1. Bi1 Cs1 Mg2 Te1 (I4mm), temperature: 300: Boltzmann equation in PET-MAD, on a structure that the potential relaxed and DFT didn't mean lattice thermal conductivity at 300 K by the Boltzmann equation in a learned potential 1.33 W/(m K), lattice thermal conductivity in its best direction at 300 K by the Boltzmann equation in a learned potential 1.74 W/(m K), lattice thermal conductivity in its worst direction at 300 K by the Boltzmann equation in a learned potential 0.50 W/(m K), ratio of the best direction's lattice thermal conductivity to the worst's at 300 K by the Boltzmann equation in a learned potential 3.49, mean lattice thermal conductivity with one isotope of each element at 300 K by the Boltzmann equation in a learned potential 1.36 W/(m K), mean width of the phonons, as a share of their frequency, at 300 K by the Boltzmann equation in a learned potential 2.6 %
2. P2 Th1 (P21/m), temperature: 300: Boltzmann equation in PET-OMat, on a structure that the potential relaxed and DFT didn't mean lattice thermal conductivity at 300 K by the Boltzmann equation in a learned potential 6.71 W/(m K), lattice thermal conductivity in its best direction at 300 K by the Boltzmann equation in a learned potential 7.98 W/(m K), lattice thermal conductivity in its worst direction at 300 K by the Boltzmann equation in a learned potential 4.56 W/(m K), ratio of the best direction's lattice thermal conductivity to the worst's at 300 K by the Boltzmann equation in a learned potential 1.75, mean lattice thermal conductivity with one isotope of each element at 300 K by the Boltzmann equation in a learned potential 6.71 W/(m K), mean width of the phonons, as a share of their frequency, at 300 K by the Boltzmann equation in a learned potential 1.9 %
3. Ga1 K3 P2 (Ibam), temperature: 300: Boltzmann equation in PET-OMAD (on a structure that the potential relaxed and DFT didn't) mean lattice thermal conductivity at 300 K by the Boltzmann equation in a learned potential 0.90 W/(m K), lattice thermal conductivity in its best direction at 300 K by the Boltzmann equation in a learned potential 1.20 W/(m K), lattice thermal conductivity in its worst direction at 300 K by the Boltzmann equation in a learned potential 0.70 W/(m K), ratio of the best direction's lattice thermal conductivity to the worst's at 300 K by the Boltzmann equation in a learned potential 1.64, mean lattice thermal conductivity with one isotope of each element at 300 K by the Boltzmann equation in a learned potential 0.90 W/(m K), mean width of the phonons, as a share of their frequency, at 300 K by the Boltzmann equation in a learned potential 4.4 %
4. Ga1 O4 Ta1 (Pbcn), temperature: 300: Boltzmann equation in PET-MAD, on a structure that the potential relaxed and DFT didn't mean lattice thermal conductivity at 300 K by the Boltzmann equation in a learned potential 8.83 W/(m K), lattice thermal conductivity in its best direction at 300 K by the Boltzmann equation in a learned potential 10.23 W/(m K), lattice thermal conductivity in its worst direction at 300 K by the Boltzmann equation in a learned potential 6.64 W/(m K), ratio of the best direction's lattice thermal conductivity to the worst's at 300 K by the Boltzmann equation in a learned potential 1.54, mean lattice thermal conductivity with one isotope of each element at 300 K by the Boltzmann equation in a learned potential 8.85 W/(m K), mean width of the phonons, as a share of their frequency, at 300 K by the Boltzmann equation in a learned potential 1.9 %
5. O2 Zr1 (P42/nmc), temperature: 300: Boltzmann equation in PET-OMAD (on a structure that the potential relaxed and DFT didn't) mean lattice thermal conductivity at 300 K by the Boltzmann equation in a learned potential 5.50 W/(m K), lattice thermal conductivity in its best direction at 300 K by the Boltzmann equation in a learned potential 6.20 W/(m K), lattice thermal conductivity in its worst direction at 300 K by the Boltzmann equation in a learned potential 4.30 W/(m K), ratio of the best direction's lattice thermal conductivity to the worst's at 300 K by the Boltzmann equation in a learned potential 1.43, mean lattice thermal conductivity with one isotope of each element at 300 K by the Boltzmann equation in a learned potential 5.60 W/(m K), mean width of the phonons, as a share of their frequency, at 300 K by the Boltzmann equation in a learned potential 4.9 %; vs experiment: thermal conductivity = 3 W/(m K) (tetragonal, ceramic, yttria-stabilised (Y-TZP))
6. Ca3 O4 Pt1 (Immm), temperature: 300: Boltzmann equation in PET-MAD, on a structure that the potential relaxed and DFT didn't mean lattice thermal conductivity at 300 K by the Boltzmann equation in a learned potential 3.69 W/(m K), lattice thermal conductivity in its best direction at 300 K by the Boltzmann equation in a learned potential 4.40 W/(m K), lattice thermal conductivity in its worst direction at 300 K by the Boltzmann equation in a learned potential 2.78 W/(m K), ratio of the best direction's lattice thermal conductivity to the worst's at 300 K by the Boltzmann equation in a learned potential 1.58, mean lattice thermal conductivity with one isotope of each element at 300 K by the Boltzmann equation in a learned potential 3.72 W/(m K), mean width of the phonons, as a share of their frequency, at 300 K by the Boltzmann equation in a learned potential 4.2 %
7. Cs4 Hg1 P2 (R-3m), temperature: 300: Boltzmann equation in PET-MAD (on a structure that the potential relaxed and DFT didn't) mean lattice thermal conductivity at 300 K by the Boltzmann equation in a learned potential 0.60 W/(m K), lattice thermal conductivity in its best direction at 300 K by the Boltzmann equation in a learned potential 0.60 W/(m K), lattice thermal conductivity in its worst direction at 300 K by the Boltzmann equation in a learned potential 0.50 W/(m K), ratio of the best direction's lattice thermal conductivity to the worst's at 300 K by the Boltzmann equation in a learned potential 1.23, mean lattice thermal conductivity with one isotope of each element at 300 K by the Boltzmann equation in a learned potential 0.60 W/(m K), mean width of the phonons, as a share of their frequency, at 300 K by the Boltzmann equation in a learned potential 4.4 %
8. As1 K1 Zn1 (P63/mmc), temperature: 300: Boltzmann equation in PET-MAD, on a structure that the potential relaxed and DFT didn't mean lattice thermal conductivity at 300 K by the Boltzmann equation in a learned potential 4.75 W/(m K), lattice thermal conductivity in its best direction at 300 K by the Boltzmann equation in a learned potential 6.33 W/(m K), lattice thermal conductivity in its worst direction at 300 K by the Boltzmann equation in a learned potential 1.60 W/(m K), ratio of the best direction's lattice thermal conductivity to the worst's at 300 K by the Boltzmann equation in a learned potential 3.95, mean lattice thermal conductivity with one isotope of each element at 300 K by the Boltzmann equation in a learned potential 4.85 W/(m K), mean width of the phonons, as a share of their frequency, at 300 K by the Boltzmann equation in a learned potential 1.5 %
9. Ba1 Be4 N4 Sr1 (I422), temperature: 300: Boltzmann equation in PET-OMAD (on a structure that the potential relaxed and DFT didn't) mean lattice thermal conductivity at 300 K by the Boltzmann equation in a learned potential 8.60 W/(m K), lattice thermal conductivity in its best direction at 300 K by the Boltzmann equation in a learned potential 11.20 W/(m K), lattice thermal conductivity in its worst direction at 300 K by the Boltzmann equation in a learned potential 3.30 W/(m K), ratio of the best direction's lattice thermal conductivity to the worst's at 300 K by the Boltzmann equation in a learned potential 3.38, mean lattice thermal conductivity with one isotope of each element at 300 K by the Boltzmann equation in a learned potential 8.60 W/(m K), mean width of the phonons, as a share of their frequency, at 300 K by the Boltzmann equation in a learned potential 1.9 %
10. Lu1 O4 Ta1 (C2/c), temperature: 300: Boltzmann equation in PET-MAD, on a structure that the potential relaxed and DFT didn't mean lattice thermal conductivity at 300 K by the Boltzmann equation in a learned potential 5.67 W/(m K), lattice thermal conductivity in its best direction at 300 K by the Boltzmann equation in a learned potential 6.96 W/(m K), lattice thermal conductivity in its worst direction at 300 K by the Boltzmann equation in a learned potential 3.84 W/(m K), ratio of the best direction's lattice thermal conductivity to the worst's at 300 K by the Boltzmann equation in a learned potential 1.81, mean lattice thermal conductivity with one isotope of each element at 300 K by the Boltzmann equation in a learned potential 5.67 W/(m K), mean width of the phonons, as a share of their frequency, at 300 K by the Boltzmann equation in a learned potential 2.3 %
11. Al1 B1 Cu2 Se4 (I-4), temperature: 300: Boltzmann equation in PET-MAD, on a structure that the potential relaxed and DFT didn't mean lattice thermal conductivity at 300 K by the Boltzmann equation in a learned potential 5.02 W/(m K), lattice thermal conductivity in its best direction at 300 K by the Boltzmann equation in a learned potential 5.41 W/(m K), lattice thermal conductivity in its worst direction at 300 K by the Boltzmann equation in a learned potential 4.82 W/(m K), ratio of the best direction's lattice thermal conductivity to the worst's at 300 K by the Boltzmann equation in a learned potential 1.12, mean lattice thermal conductivity with one isotope of each element at 300 K by the Boltzmann equation in a learned potential 5.12 W/(m K), mean width of the phonons, as a share of their frequency, at 300 K by the Boltzmann equation in a learned potential 1.9 %
12. delafossite CuCoO2, temperature: 300, grain: 20: Boltzmann equation in PET-MAD, on a structure that the potential relaxed and DFT didn't mean lattice thermal conductivity at 300 K by the Boltzmann equation in a learned potential 99.88 W/(m K), lattice thermal conductivity in its best direction at 300 K by the Boltzmann equation in a learned potential 103.23 W/(m K), lattice thermal conductivity in its worst direction at 300 K by the Boltzmann equation in a learned potential 98.21 W/(m K), ratio of the best direction's lattice thermal conductivity to the worst's at 300 K by the Boltzmann equation in a learned potential 1.05, mean lattice thermal conductivity with one isotope of each element at 300 K by the Boltzmann equation in a learned potential 102.35 W/(m K), mean width of the phonons, as a share of their frequency, at 300 K by the Boltzmann equation in a learned potential 1.2 %
13. B2 Ba1 Ge1 O6 (R-3), temperature: 300: Boltzmann equation in PET-MAD (on a structure that the potential relaxed and DFT didn't) mean lattice thermal conductivity at 300 K by the Boltzmann equation in a learned potential 5.20 W/(m K), lattice thermal conductivity in its best direction at 300 K by the Boltzmann equation in a learned potential 5.80 W/(m K), lattice thermal conductivity in its worst direction at 300 K by the Boltzmann equation in a learned potential 4.00 W/(m K), ratio of the best direction's lattice thermal conductivity to the worst's at 300 K by the Boltzmann equation in a learned potential 1.46, mean lattice thermal conductivity with one isotope of each element at 300 K by the Boltzmann equation in a learned potential 5.20 W/(m K), mean width of the phonons, as a share of their frequency, at 300 K by the Boltzmann equation in a learned potential 1.9 %
14. ullmannite-type IrSbSe (P213), temperature: 300: Boltzmann equation in PET-MAD, on a structure that the potential relaxed and DFT didn't mean lattice thermal conductivity at 300 K by the Boltzmann equation in a learned potential 17.52 W/(m K), lattice thermal conductivity in its best direction at 300 K by the Boltzmann equation in a learned potential 17.52 W/(m K), lattice thermal conductivity in its worst direction at 300 K by the Boltzmann equation in a learned potential 17.52 W/(m K), ratio of the best direction's lattice thermal conductivity to the worst's at 300 K by the Boltzmann equation in a learned potential 1.00, mean lattice thermal conductivity with one isotope of each element at 300 K by the Boltzmann equation in a learned potential 17.82 W/(m K), mean width of the phonons, as a share of their frequency, at 300 K by the Boltzmann equation in a learned potential 0.3 %
15. Zr3N2I4 (P3m1), temperature: 300: Boltzmann equation in PET-MAD, on a structure that the potential relaxed and DFT didn't mean lattice thermal conductivity at 300 K by the Boltzmann equation in a learned potential 8.69 W/(m K), lattice thermal conductivity in its best direction at 300 K by the Boltzmann equation in a learned potential 12.71 W/(m K), lattice thermal conductivity in its worst direction at 300 K by the Boltzmann equation in a learned potential 0.64 W/(m K), ratio of the best direction's lattice thermal conductivity to the worst's at 300 K by the Boltzmann equation in a learned potential 19.82, mean lattice thermal conductivity with one isotope of each element at 300 K by the Boltzmann equation in a learned potential 8.75 W/(m K), mean width of the phonons, as a share of their frequency, at 300 K by the Boltzmann equation in a learned potential 1.3 %
16. Bi2 Cd1 K4 (R-3m), temperature: 300: Boltzmann equation in PET-MAD, on a structure that the potential relaxed and DFT didn't mean lattice thermal conductivity at 300 K by the Boltzmann equation in a learned potential 0.84 W/(m K), lattice thermal conductivity in its best direction at 300 K by the Boltzmann equation in a learned potential 0.91 W/(m K), lattice thermal conductivity in its worst direction at 300 K by the Boltzmann equation in a learned potential 0.71 W/(m K), ratio of the best direction's lattice thermal conductivity to the worst's at 300 K by the Boltzmann equation in a learned potential 1.28, mean lattice thermal conductivity with one isotope of each element at 300 K by the Boltzmann equation in a learned potential 0.84 W/(m K), mean width of the phonons, as a share of their frequency, at 300 K by the Boltzmann equation in a learned potential 4.8 %
17. CsSrBi (P4/nmm), temperature: 300: Boltzmann equation in PET-MAD, on a structure that the potential relaxed and DFT didn't mean lattice thermal conductivity at 300 K by the Boltzmann equation in a learned potential 1.07 W/(m K), lattice thermal conductivity in its best direction at 300 K by the Boltzmann equation in a learned potential 1.27 W/(m K), lattice thermal conductivity in its worst direction at 300 K by the Boltzmann equation in a learned potential 0.68 W/(m K), ratio of the best direction's lattice thermal conductivity to the worst's at 300 K by the Boltzmann equation in a learned potential 1.87, mean lattice thermal conductivity with one isotope of each element at 300 K by the Boltzmann equation in a learned potential 1.08 W/(m K), mean width of the phonons, as a share of their frequency, at 300 K by the Boltzmann equation in a learned potential 2.0 %
18. Ca1 N2 W1 (P63/mmc), temperature: 300: Boltzmann equation in PET-MAD, on a structure that the potential relaxed and DFT didn't mean lattice thermal conductivity at 300 K by the Boltzmann equation in a learned potential 59.37 W/(m K), lattice thermal conductivity in its best direction at 300 K by the Boltzmann equation in a learned potential 76.93 W/(m K), lattice thermal conductivity in its worst direction at 300 K by the Boltzmann equation in a learned potential 24.25 W/(m K), ratio of the best direction's lattice thermal conductivity to the worst's at 300 K by the Boltzmann equation in a learned potential 3.17, mean lattice thermal conductivity with one isotope of each element at 300 K by the Boltzmann equation in a learned potential 66.96 W/(m K), mean width of the phonons, as a share of their frequency, at 300 K by the Boltzmann equation in a learned potential 0.3 %
19. Al1 K1 Sn1 (P-6m2), temperature: 300, grain: 50: Boltzmann equation in PET-MAD, on a structure that the potential relaxed and DFT didn't mean lattice thermal conductivity at 300 K by the Boltzmann equation in a learned potential 6.00 W/(m K), lattice thermal conductivity in its best direction at 300 K by the Boltzmann equation in a learned potential 8.19 W/(m K), lattice thermal conductivity in its worst direction at 300 K by the Boltzmann equation in a learned potential 1.61 W/(m K), ratio of the best direction's lattice thermal conductivity to the worst's at 300 K by the Boltzmann equation in a learned potential 5.09, mean lattice thermal conductivity with one isotope of each element at 300 K by the Boltzmann equation in a learned potential 6.23 W/(m K), mean width of the phonons, as a share of their frequency, at 300 K by the Boltzmann equation in a learned potential 1.6 %
20. Ga1 O3 Sc1 (C2/m), temperature: 300: Boltzmann equation in PET-MAD (on a structure that the potential relaxed and DFT didn't) mean lattice thermal conductivity at 300 K by the Boltzmann equation in a learned potential 19.40 W/(m K), lattice thermal conductivity in its best direction at 300 K by the Boltzmann equation in a learned potential 28.50 W/(m K), lattice thermal conductivity in its worst direction at 300 K by the Boltzmann equation in a learned potential 13.3 W/(m K), ratio of the best direction's lattice thermal conductivity to the worst's at 300 K by the Boltzmann equation in a learned potential 2.14, mean lattice thermal conductivity with one isotope of each element at 300 K by the Boltzmann equation in a learned potential 19.60 W/(m K), mean width of the phonons, as a share of their frequency, at 300 K by the Boltzmann equation in a learned potential 1.1 %
21. O8 Pd3 Zn2 (C2/m), temperature: 300: Boltzmann equation in PET-MAD, on a structure that the potential relaxed and DFT didn't mean lattice thermal conductivity at 300 K by the Boltzmann equation in a learned potential 24.85 W/(m K), lattice thermal conductivity in its best direction at 300 K by the Boltzmann equation in a learned potential 34.11 W/(m K), lattice thermal conductivity in its worst direction at 300 K by the Boltzmann equation in a learned potential 9.46 W/(m K), ratio of the best direction's lattice thermal conductivity to the worst's at 300 K by the Boltzmann equation in a learned potential 3.61, mean lattice thermal conductivity with one isotope of each element at 300 K by the Boltzmann equation in a learned potential 25.72 W/(m K), mean width of the phonons, as a share of their frequency, at 300 K by the Boltzmann equation in a learned potential 0.9 %
22. Pd1 Pt3 S4 (Pmmm), temperature: 300: Boltzmann equation in PET-MAD, on a structure that the potential relaxed and DFT didn't mean lattice thermal conductivity at 300 K by the Boltzmann equation in a learned potential 41.74 W/(m K), lattice thermal conductivity in its best direction at 300 K by the Boltzmann equation in a learned potential 50.40 W/(m K), lattice thermal conductivity in its worst direction at 300 K by the Boltzmann equation in a learned potential 28.75 W/(m K), ratio of the best direction's lattice thermal conductivity to the worst's at 300 K by the Boltzmann equation in a learned potential 1.75, mean lattice thermal conductivity with one isotope of each element at 300 K by the Boltzmann equation in a learned potential 43.78 W/(m K), mean width of the phonons, as a share of their frequency, at 300 K by the Boltzmann equation in a learned potential 0.3 %
23. NaGeP (P63mc), temperature: 300: Boltzmann equation in PET-OMAD (on a structure that the potential relaxed and DFT didn't) mean lattice thermal conductivity at 300 K by the Boltzmann equation in a learned potential 6.20 W/(m K), lattice thermal conductivity in its best direction at 300 K by the Boltzmann equation in a learned potential 8.10 W/(m K), lattice thermal conductivity in its worst direction at 300 K by the Boltzmann equation in a learned potential 2.30 W/(m K), ratio of the best direction's lattice thermal conductivity to the worst's at 300 K by the Boltzmann equation in a learned potential 3.50, mean lattice thermal conductivity with one isotope of each element at 300 K by the Boltzmann equation in a learned potential 6.50 W/(m K), mean width of the phonons, as a share of their frequency, at 300 K by the Boltzmann equation in a learned potential 1.6 %
24. Li2GeS3 (C2/m), temperature: 300: Boltzmann equation in PET-MAD, on a structure that the potential relaxed and DFT didn't mean lattice thermal conductivity at 300 K by the Boltzmann equation in a learned potential 3.16 W/(m K), lattice thermal conductivity in its best direction at 300 K by the Boltzmann equation in a learned potential 4.71 W/(m K), lattice thermal conductivity in its worst direction at 300 K by the Boltzmann equation in a learned potential 2.14 W/(m K), ratio of the best direction's lattice thermal conductivity to the worst's at 300 K by the Boltzmann equation in a learned potential 2.20, mean lattice thermal conductivity with one isotope of each element at 300 K by the Boltzmann equation in a learned potential 3.19 W/(m K), mean width of the phonons, as a share of their frequency, at 300 K by the Boltzmann equation in a learned potential 5.2 %
25. Ga1 Li1 O8 Rh4 (F-43m), temperature: 300: Boltzmann equation in PET-MAD, on a structure that the potential relaxed and DFT didn't mean lattice thermal conductivity at 300 K by the Boltzmann equation in a learned potential 46.20 W/(m K), lattice thermal conductivity in its best direction at 300 K by the Boltzmann equation in a learned potential 46.20 W/(m K), lattice thermal conductivity in its worst direction at 300 K by the Boltzmann equation in a learned potential 46.2 W/(m K), ratio of the best direction's lattice thermal conductivity to the worst's at 300 K by the Boltzmann equation in a learned potential 1.00, mean lattice thermal conductivity with one isotope of each element at 300 K by the Boltzmann equation in a learned potential 46.46 W/(m K), mean width of the phonons, as a share of their frequency, at 300 K by the Boltzmann equation in a learned potential 0.6 %
26. I1 O2 Ta1 (Cmcm), temperature: 300: Boltzmann equation in PET-MAD, on a structure that the potential relaxed and DFT didn't mean lattice thermal conductivity at 300 K by the Boltzmann equation in a learned potential 12.55 W/(m K), lattice thermal conductivity in its best direction at 300 K by the Boltzmann equation in a learned potential 19.66 W/(m K), lattice thermal conductivity in its worst direction at 300 K by the Boltzmann equation in a learned potential 1.53 W/(m K), ratio of the best direction's lattice thermal conductivity to the worst's at 300 K by the Boltzmann equation in a learned potential 12.89, mean lattice thermal conductivity with one isotope of each element at 300 K by the Boltzmann equation in a learned potential 12.56 W/(m K), mean width of the phonons, as a share of their frequency, at 300 K by the Boltzmann equation in a learned potential 1.6 %
27. NaLuF4 (I41/amd), temperature: 300: Boltzmann equation in PET-MAD, on a structure that the potential relaxed and DFT didn't mean lattice thermal conductivity at 300 K by the Boltzmann equation in a learned potential 3.16 W/(m K), lattice thermal conductivity in its best direction at 300 K by the Boltzmann equation in a learned potential 3.30 W/(m K), lattice thermal conductivity in its worst direction at 300 K by the Boltzmann equation in a learned potential 3.09 W/(m K), ratio of the best direction's lattice thermal conductivity to the worst's at 300 K by the Boltzmann equation in a learned potential 1.07, mean lattice thermal conductivity with one isotope of each element at 300 K by the Boltzmann equation in a learned potential 3.16 W/(m K), mean width of the phonons, as a share of their frequency, at 300 K by the Boltzmann equation in a learned potential 5.5 %
28. Cd1 Ge1 Mg1 O4 (Pnma), temperature: 300: Boltzmann equation in PET-MAD, on a structure that the potential relaxed and DFT didn't mean lattice thermal conductivity at 300 K by the Boltzmann equation in a learned potential 2.68 W/(m K), lattice thermal conductivity in its best direction at 300 K by the Boltzmann equation in a learned potential 3.17 W/(m K), lattice thermal conductivity in its worst direction at 300 K by the Boltzmann equation in a learned potential 1.98 W/(m K), ratio of the best direction's lattice thermal conductivity to the worst's at 300 K by the Boltzmann equation in a learned potential 1.60, mean lattice thermal conductivity with one isotope of each element at 300 K by the Boltzmann equation in a learned potential 2.71 W/(m K), mean width of the phonons, as a share of their frequency, at 300 K by the Boltzmann equation in a learned potential 4.0 %
29. Be1 F4 Hg1 (I41/a), temperature: 300: Boltzmann equation in PET-MAD, on a structure that the potential relaxed and DFT didn't mean lattice thermal conductivity at 300 K by the Boltzmann equation in a learned potential 2.02 W/(m K), lattice thermal conductivity in its best direction at 300 K by the Boltzmann equation in a learned potential 2.41 W/(m K), lattice thermal conductivity in its worst direction at 300 K by the Boltzmann equation in a learned potential 1.25 W/(m K), ratio of the best direction's lattice thermal conductivity to the worst's at 300 K by the Boltzmann equation in a learned potential 1.94, mean lattice thermal conductivity with one isotope of each element at 300 K by the Boltzmann equation in a learned potential 2.03 W/(m K), mean width of the phonons, as a share of their frequency, at 300 K by the Boltzmann equation in a learned potential 4.2 %
30. O6 Te1 W1 (R-3), temperature: 300: Boltzmann equation in PET-MAD, on a structure that the potential relaxed and DFT didn't mean lattice thermal conductivity at 300 K by the Boltzmann equation in a learned potential 25.51 W/(m K), lattice thermal conductivity in its best direction at 300 K by the Boltzmann equation in a learned potential 31.40 W/(m K), lattice thermal conductivity in its worst direction at 300 K by the Boltzmann equation in a learned potential 22.56 W/(m K), ratio of the best direction's lattice thermal conductivity to the worst's at 300 K by the Boltzmann equation in a learned potential 1.39, mean lattice thermal conductivity with one isotope of each element at 300 K by the Boltzmann equation in a learned potential 25.74 W/(m K), mean width of the phonons, as a share of their frequency, at 300 K by the Boltzmann equation in a learned potential 1.3 %
31. Ga2 N4 Ti1 Zn1 (I-42m), temperature: 300: Boltzmann equation in PET-MAD, on a structure that the potential relaxed and DFT didn't mean lattice thermal conductivity at 300 K by the Boltzmann equation in a learned potential 67.69 W/(m K), lattice thermal conductivity in its best direction at 300 K by the Boltzmann equation in a learned potential 68.30 W/(m K), lattice thermal conductivity in its worst direction at 300 K by the Boltzmann equation in a learned potential 66.48 W/(m K), ratio of the best direction's lattice thermal conductivity to the worst's at 300 K by the Boltzmann equation in a learned potential 1.03, mean lattice thermal conductivity with one isotope of each element at 300 K by the Boltzmann equation in a learned potential 72.99 W/(m K), mean width of the phonons, as a share of their frequency, at 300 K by the Boltzmann equation in a learned potential 0.5 %
32. Ba1 In2 O4 (P21/m), temperature: 300: Boltzmann equation in PET-MAD, on a structure that the potential relaxed and DFT didn't mean lattice thermal conductivity at 300 K by the Boltzmann equation in a learned potential 6.14 W/(m K), lattice thermal conductivity in its best direction at 300 K by the Boltzmann equation in a learned potential 6.76 W/(m K), lattice thermal conductivity in its worst direction at 300 K by the Boltzmann equation in a learned potential 5.66 W/(m K), ratio of the best direction's lattice thermal conductivity to the worst's at 300 K by the Boltzmann equation in a learned potential 1.19, mean lattice thermal conductivity with one isotope of each element at 300 K by the Boltzmann equation in a learned potential 6.16 W/(m K), mean width of the phonons, as a share of their frequency, at 300 K by the Boltzmann equation in a learned potential 2.2 %